| crystal | space group | method | remark | highest zone-center phonon [cm⁻¹] |
|---|---|---|---|---|
| ScPdZnAl | F-43m | MACE-MPA-0 (machine-learned potential) | without LO-TO splitting | 244 |
| Ba4Zr3SnO12 | P4/mmm | DFT-PBEsol | without LO-TO splitting | 719 |